a-La₂Si₂O₇, reaction La-O + H2S → La-SH + H-O of one molecule with one La-O bond, bond length 2.51 Å (representative site), attacked La bonded to 8 O, leaving O bonded to 1 Si and 3 La, angles to the bond 103°, 106° and 118°, prior to molecule arrival by r²SCAN+rVV10 (remark: a learned potential made the glass) -> partial charge of the attacked lanthanum from Bader analysis 2.25 e, partial charge (Bader) on the leaving O -1.53 e
a-La₂O₃, reaction La-O + HBr → La-Br + H-O of one molecule with one La-O bond, representative La–O bond of 2.48 Å, attacked La 7-coordinated by O, leaving O bonded to 4 La at 93°, 98° and 103° to the bond, pristine glass before the molecule arrives by r²SCAN+rVV10 (remark: a learned potential made the glass) -> partial charge of the attacked lanthanum from Bader analysis 2.07 e, partial charge (Bader) on the leaving O -1.40 e